| Crystal | Space group | System | Method | Result |
|---|---|---|---|---|
| hexagonal Nb2Mo3N5 | P-6m2 | sulfur atom occupying a nitrogen lattice site (site 3 of 3), 1 in every 20 substituted | PBEsol | ΔE_sub 1.3 eV |
| tetragonal LaIr2Ga2 | I4/mmm | - | r2SCAN | a-axis length 4.305 angstrom; lattice parameter c 10.16 angstrom |
| cubic ZrPtCuAl(1 1 0) surface | F-43m | 6.7 Å thick | PBEsol | density of states within about 0.2 eV of the Fermi energy 0.690 states/eV per atom |
| orthorhombic Rb2PdSe2 | Immm | neutral selenium self-interstitial, 35-atom host supercell | HISS | computed widest band gap in the vicinity of the Fermi level 2.254 eV; computed gap between the highest occupied and lowest unoccupied levels 2.254 eV |
| orthorhombic CuMn2Ge2 | Pmma | neutral carbon interstitial, 30-atom host supercell | r2SCAN | density of states within about 0.4 eV of the Fermi energy 0.459 states/eV per atom; spin polarization near EF 1.47 %; total spin magnetic moment of the cell 30.22 Bohr magnetons; largest atomic spin magnetic moment 3.143 Bohr magnetons |
| tetragonal FeCo4(1 1 0) surface | I4/m | 13.2 Å thick | HSE06 | net magnetization 2.2 μB per atom |
| orthorhombic Ba4AsSe2 | Cmcm | - | MACE-MPA-0 (machine-learned potential) | Voigt–Reuss–Hill shear modulus 10.06 GPa; E_VRH 27.34 GPa; Poisson's ratio νH in the Hill approximation 0.359; polycrystalline longitudinal sound velocity 3.129 km/s; transverse acoustic velocity vT in polycrystalline form 1.467 km/s; Debye temperature from elastic constants 144.1 K |
| cubic HfIrCoAl(1 1 0) surface | F-43m | 6.5 Å thick | PBEsol | average nearest-neighbor distance ⟨dNN⟩ 2.575 angstrom; vertical distance between the film's topmost and bottommost nuclei 4.460 angstrom; shortest interatomic distance d_min 2.466 angstrom |